{"formula": "CoNi3Ag2", "sg": "P3m1", "xc": "r2SCAN meta-GGA", "net spin moment [Bohr magnetons per atom]": 0.64}
{"formula": "Nb4Pd3", "sg": "P6/mmm", "xc": "DFT-LDA", "average volume per atom [Å^3/atom]": 16.0}
{"formula": "Cr2TiNbN4", "sg": "P2/m", "case": "↑↑ spin arrangement", "xc": "DFT (PBEsol)", "theoretical band gap E_g [eV]": 0.00}
{"formula": "Hg2Zn5Se7", "sg": "I-4m2", "xc": "Stillinger-Weber (force field)", "lowest q = 0 optical phonon frequency ν_opt (minus sign if imaginary) [1/cm]": 32.11}
{"formula": "V6Al2C", "sg": "Immm", "xc": "DFT (PBEsol)", "average volume per atom [Å^3/atom]": 12.8}
{"formula": "IrTaO4", "sg": "P2/c", "xc": "DFT (PBEsol)", "remark": "without LO-TO splitting", "highest Γ-point phonon frequency [1/cm]": 767}
{"formula": "PdNi2BiIn6", "sg": "Pm", "xc": "DFT-LDA", "remark": "doubtful: it includes the strain energy of another functional's geometry", "formation energy from the elements [eV per atom]": -0.06}
{"formula": "C22H12N2O2S", "sg": "P-1", "case": "at 1 GPa", "xc": "DD-r2SCANH", "theoretical band gap E_g [eV]": 2.25}
{"formula": "UAu2B2C", "sg": "I4/mmm", "xc": "DFT (PBEsol)", "density of states within about 0.4 eV of the Fermi energy [states/eV per atom]": 1.061, "largest single-site spin moment (m_max) [μB]": 2.038}
{"formula": "Bi3TiAl2O9", "sg": "P-3m1", "xc": "MACE-MPA-0 (machine-learned potential)", "remark": "without LO-TO splitting", "highest Γ-point phonon frequency [1/cm]": 736}
{"formula": "titanium(II) sulfide", "sg": "P-6m2", "case": "16 GPa", "xc": "GW (G0W0@PBE)", "theoretical band gap E_g [eV]": 0.00}
{"formula": "Au2MnF6", "sg": "C2/m", "xc": "DFT (PBEsol)", "formation energy from the elements [eV per atom]": -1.42}
{"formula": "Ga3B2SbN3As3", "sg": "P31m", "case": "3 GPa", "xc": "r2SCAN meta-GGA", "density of states within about 0.4 eV of the Fermi energy [states/eV per atom]": 0.197}
{"formula": "ZrTi3Co2Si2", "sg": "Pm", "case": "at the lattice parameters of ZrTi3Co2Ge2", "xc": "DFT (PBEsol)", "theoretical band gap E_g [eV]": 0.00}
{"formula": "Ti6CrSb2", "sg": "Amm2", "case": "uniaxially strained by -2% along [001]", "xc": "MACE-MPA-0 (machine-learned potential)", "remark": "doubtful: it relaxed to a cell whose proportions differ from the given one's by over 8%", "strain energy [meV atom⁻¹]": 2.373, "longitudinal stress in uniaxial tension (+) or compression (−) [GPa]": -2.217}
{"formula": "Ir3PdCu2", "sg": "P4mm", "xc": "r2SCAN meta-GGA", "mass density [g/cm^3]": 16.57, "mean nearest-neighbour distance [Å]": 2.604, "lattice parameter a [Å]": 2.723, "c-axis lattice parameter [Å]": 10.95, "mean distance d_avg of the 12 nearest atoms from the Pd site [Å]": 2.750}
{"formula": "ordered Sn0.1Ge0.3Si0.6", "sg": "Imm2", "xc": "MACE-MPA-0 (machine-learned potential)", "formation energy from the elements [eV per atom]": 0.05}
{"formula": "W2Co3Al", "sg": "P4/mmm", "case": "at the lattice parameters of Ti2Co3Al", "xc": "PBEsol+SOC", "density of states within about 0.2 eV of the Fermi energy [states/eV per atom]": 1.225, "largest single-site spin moment (m_max) [μB]": 1.360, "magnitude of the largest atomic orbital magnetic moment [μB]": 0.116}
{"formula": "Ni3Si", "sg": "Pm-3m", "case": "+1% biaxial strain in the (110) plane", "xc": "MS-PBEl", "average volume per atom [Å^3/atom]": 10.5}
{"formula": "Mg4Ta2Pd3Ir3", "sg": "P4/mmm", "xc": "PET-OMat-S (machine-learned potential)", "bulk modulus K [GPa]": 130}
{"formula": "Sn3Ge4Si3", "sg": "Imm2", "xc": "HSE06 hybrid DFT", "theoretical direct band gap [eV]": 0.765}
{"formula": "hcp Ni", "sg": "P63/mmc", "xc": "DFT-LDA", "density of states within about 0.2 eV of the Fermi energy [states/eV per atom]": 1.933, "mean Fermi velocity ⟨v_F⟩ [10⁵ m/s]": 2.012, "DOS spin polarization near E_F [%]": -82.18, "largest single-site spin moment (m_max) [μB]": 0.615, "observed": "Ni (fcc, Fm-3m): ordered moment = 0.6 μB (for Ni, 0 K, neutron diffraction)"}
{"formula": "Pb2Si3O8", "sg": "C2/m", "xc": "DFT (PBEsol)", "remark": "doubtful: it relaxed to a cell whose proportions differ from the given one's by over 8%", "average volume per atom [Å^3/atom]": 12.5}
{"formula": "Ta2MoWS8", "sg": "Pmm2", "xc": "rVV10", "formation energy from the elements [eV per atom]": -1.03}
{"formula": "InCoSb", "sg": "F-43m", "xc": "SevenNet-0 (machine-learned potential)", "average volume per atom [Å^3/atom]": 20.0}
{"formula": "Fe3Co3PdNi5", "sg": "Pmm2", "case": "16 GPa", "xc": "SOGGA", "net spin moment [Bohr magnetons per atom]": 1.36}
{"formula": "orthorhombic lanthanum orthotantalate", "case": "strained +2.25% in shear between [001] and [100]", "xc": "DFT (PBEsol)", "remark": "doubtful", "hole eff. mass (directional harmonic avg.) [m_0]": 2.334}
{"formula": "ZnCuAg3", "sg": "Cm", "xc": "PET-MAD-S 1.6 (machine-learned potential)", "remark": "without LO-TO splitting", "highest Γ-point phonon frequency [1/cm]": 176}
{"formula": "ordered ZrTe0.5Se0.5", "sg": "P-6m2", "xc": "AM05", "formation energy from the elements [eV per atom]": -1.14}
{"formula": "Ti5Ni3", "sg": "P4/mmm", "case": "+2.4% equibiaxial strain in (001)", "xc": "r2SCAN meta-GGA", "density of states within about 0.2 eV of the Fermi energy [states/eV per atom]": 0.985, "strain energy [meV atom⁻¹]": 6.090, "average in-plane stress (tensile positive) [GPa]": 2.994}
{"formula": "Au2I4BrCl", "sg": "Pm", "case": "at the lattice parameters of Cu2I4BrCl", "xc": "DSH", "theoretical direct band gap [eV]": 1.862}
{"formula": "Mo8Zn", "sg": "I4/mmm", "xc": "DFT (PBEsol)", "average volume per atom [Å^3/atom]": 15.2}